With r2SCAN, we obtain for a neutral vacancy on the Ge sublattice (next to 2 Ge, 4 Sc and 3 Y) in ScYGe₂ (Pmc2₁, #26) (32-site supercell) a mean outward shift of the defect site's first shell of neighbours of -0.020 Å and a largest shift of a host atom of 0.257 Å.
With PBEsol, we obtain for a (100)-cut slab of Pd₂V (thickness ~12 Å, Pt replacing the outermost Pd atoms) a density of states within about 0.2 eV of the Fermi level of 0.966 states/eV per atom.
With PBEsol, we obtain for In at the Ge position (site 1 of 2) in Pd₂Ge (P31m, #157) (1/9 substitution) a density of states within about 0.4 eV of the Fermi level of 0.274 states/eV per atom.
Calculations on Ba at the K position (8-fold site) in K₂As₃ (Fmmm, #69) (1/12 substitution) with HSE06 yield a calculated widest gap near the Fermi level of 0.624 eV and a calculated gap between filled and empty levels of 0.000 eV.
With PBEsol, we obtain for the (010) surface plane of VRbCl₆ (C2/m, #12) (10.3-Å-thick slab) a calculated smallest direct gap of 0.865 eV.
Calculations on a neutral W vacancy in Ti2W (I4/mmm) (27-atom cell, Ti-rich) with HSE06 (remark: doubtful: it includes the strain energy of another functional's geometry) yield a formation energy of 2.46 eV.
With HSE06, we obtain for a neutral vacancy on the S sublattice (site 3 of 6) in Cd₅Mg₃S₆Se₂ (Cm, #8) (32-atom host supercell, chemical potentials taken from the elemental phases) (remark: doubtful: it includes the strain energy of another functional's geometry) a formation energy of 3.10 eV.
With HSE12, we obtain for Ca at the Sn position in Cu3Au-type SnNi₃ (1/8 substitution) a density of states within about 0.4 eV of the Fermi level of 0.459 states/eV per atom.
Calculations on a neutral native Ca interstitial in Al₅Ag₄Ca₂ (Fmmm, #69) (33-atom host supercell, chemical potentials taken from the elemental phases) with MACE-MPA-0 (machine-learned potential) yield a formation energy of 0.22 eV.
Calculations on PbGe₃ (I4̄2d, #122) with r2SCAN yield a density of states within about 0.4 eV of the Fermi level of 0.078 states/eV per atom.
With PBEsol, we obtain for Cu₆Ag₆RuCo₃ (Pm, #6) a magnetic moment of 0.33 μB/atom.
With r2SCAN, we obtain for vanadium at the Mo position in AlMo₂TiC₂ (P6₃/mmc, #194) (with 25% vanadium) a density of states within about 0.4 eV of the Fermi level of 0.428 states/eV per atom.